formula, space group, case, method, remark, result
Cu4In, C2/c, -, r2SCAN, -, DOS within ~0.4 eV of E_F 0.284 states/eV per atom
cubic Zr-Ag-Pd-Sn compound Zr4Ag3Pd5Sn4, P-43m, -, HSE06, -, DOS within ~0.4 eV of E_F 0.261 states/eV per atom
orthorhombic Cr3C2 (chromium carbide), Cmcm, "Co incorporated on the Cr sublattice (site 1 of 2), 1 in 18", HSE06, -, DOS within ~0.4 eV of E_F 0.450 states/eV per atom
tetragonal HfZrAu2Ge4 (hafnium zirconium gold germanide), P4mm, "Ga incorporated on the Ge sublattice (next to 4 Au and 4 Hf), 1 in 16", r2SCAN, -, DOS within ~0.4 eV of E_F 0.409 states/eV per atom
MoRu5, Amm2, "Nb substituting for Mo, 1 in 6", r2SCAN+SOC, -, DOS within ~0.4 eV of E_F 0.852 states/eV per atom
hexagonal Ba-Au-Bi compound BaAu3Bi3, P63/m, "neutral Au-site vacancy, 28-atom cell", LDA, -, DOS within ~0.4 eV of E_F 0.417 states/eV per atom
AlB3P4, R3m, "N substituting for P (site 3 of 4), 1 in 16", PBEsol, -, DOS within ~0.4 eV of E_F 0.054 states/eV per atom
monoclinic Zr2TaNb3N6 (zirconium tantalum niobium nitride), Pm, "C incorporated on the N sublattice (next to 3 Nb and 3 Zr), 1 in 12", HSE06, -, DOS within ~0.4 eV of E_F 0.269 states/eV per atom
cubic Sr-Y-Ir compound SrYIr4, F-43m, "Ba incorporated on the Sr sublattice, 1 in 4", BLYP, -, DOS within ~0.4 eV of E_F 0.775 states/eV per atom
monoclinic Ta2W2MoS10 (tantalum tungsten molybdenum sulfide), Cm, -, optB88-vdW, -, DOS within ~0.4 eV of E_F 0.238 states/eV per atom
monoclinic La-Cu-Zn compound La3Cu4Zn7, C2/m, "neutral Cu-site vacancy (9-fold site), 28-atom cell", r2SCAN+SOC, -, DOS within ~0.4 eV of E_F 0.558 states/eV per atom
ThSi2-type YSi2, I41/amd, -, HSE06, -, DOS within ~0.4 eV of E_F 0.323 states/eV per atom
Ta3Zr3GaBi2, P-62m, -, AM05, doubtful: the cell's symmetry or starting geometry may have kept it from a lower structure, DOS within ~0.4 eV of E_F 0.930 states/eV per atom
Rh3Co2Al5, P2/m, -, v2-sregTM, -, DOS within ~0.4 eV of E_F 0.381 states/eV per atom
AgAu5Zn3Ga6, P-62m, close pair, GAM, -, DOS within ~0.4 eV of E_F 0.367 states/eV per atom
triclinic Pd-Au-Al compound Pd2Au8Al, P-1, "neutral Pd-site vacancy, 33-atom cell", HISS, -, DOS within ~0.4 eV of E_F 0.265 states/eV per atom
trigonal C3 N4 Ti2 W5, P3m1, "O incorporated on the N sublattice (site 3 of 4), 8.33% O", HSE06, -, DOS within ~0.4 eV of E_F 0.259 states/eV per atom
rock-salt YP, Fm-3m, "Te substituting for P, 1 in 16", MS-PBEl, -, DOS within ~0.4 eV of E_F 0.113 states/eV per atom
triclinic Sr-Pt-Ga compound Sr3Pt4Ga7, P-1, "Fe incorporated on the Pt sublattice (5-fold site), 1 in 8", PBEsol, -, DOS within ~0.4 eV of E_F 0.491 states/eV per atom; spin polarisation of the electronic states near the Fermi level -9.61 %; M_tot per cell 1.57 μ_B; highest spin magnetic moment among all atomic sites 1.764 μ_B
tetragonal ordered Ni2Ge0.5Si0.5, P4mm, -, LDA, -, DOS within ~0.4 eV of E_F 0.309 states/eV per atom
monoclinic Ta-W-Cu-Al compound Ta3WCu4Al4, Cm, -, r2SCAN+SOC, -, DOS within ~0.4 eV of E_F 0.391 states/eV per atom
tetragonal BaFeP (barium iron phosphide), P4/nmm, -, LDA, -, DOS within ~0.4 eV of E_F 0.787 states/eV per atom
hexagonal Zn-Al compound Zn7Al, P-6m2, -, LDA, -, DOS within ~0.4 eV of E_F 0.223 states/eV per atom
orthorhombic TaWMo2Se8 (tantalum tungsten molybdenum selenide), Imm2, -, r2SCAN+D3(BJ)+SOC, -, DOS within ~0.4 eV of E_F 0.239 states/eV per atom